Compound, Symmetry, Method, Remark, Bulk over shear modulus, Longitudinal sound speed [km/s], Transverse sound speed [km/s], Mean sound speed [km/s], Debye temperature [K], Minimum lattice thermal conductivity [W/(m K)]
SrCaCu4Al2, P-6m2, r2SCAN, "metallic, and in good metals electrons carry most of the heat", 1.86, 4.80, 2.68, 2.99, 327, 0.76
BaCa4Pd5, P4/mmm, r2SCAN, "metallic, and in good metals electrons carry most of the heat", 2.58, 3.75, 1.90, 2.12, 223, 0.52
CdI2-type silicon disulfide, -, r2SCAN+rVV10, -, 1.43, 5.67, 3.41, 3.77, 426, 1.0
BaZn3Sn4O12, Im-3, r2SCAN, -, 2.21, 6.56, 3.49, 3.90, 509, 1.5
Sr2Mg2In3, Cmcm, r2SCAN, "metallic, and in good metals electrons carry most of the heat", 1.74, 3.78, 2.16, 2.40, 229, 0.47
Ni3Mo2O8(TeO3), C2/m, r2SCAN+U, -, 2.01, 5.71, 3.12, 3.48, 451, 1.3
La2Pt6AlB, I4mm, r2SCAN, "metallic, and in good metals electrons carry most of the heat", 2.88, 4.02, 1.96, 2.20, 249, 0.64
Sr3W2O9, C2/c, r2SCAN, -, 1.69, 5.18, 2.98, 3.31, 419, 1.1
Ti10PdSb5, I422, r2SCAN, "metallic, and in good metals electrons carry most of the heat", 1.95, 5.68, 3.13, 3.49, 396, 0.96
Ca2ZnPtO6, P21/c, r2SCAN, -, 2.83, 5.92, 2.90, 3.25, 428, 1.3
MgInSn4, C2/m, r2SCAN, "metallic, and in good metals electrons carry most of the heat", 5.95, 3.05, 1.13, 1.28, 128, 0.33
CoNi, C2, r2SCAN, "metallic, and in good metals electrons carry most of the heat", 2.46, 6.10, 3.13, 3.51, 476, 1.4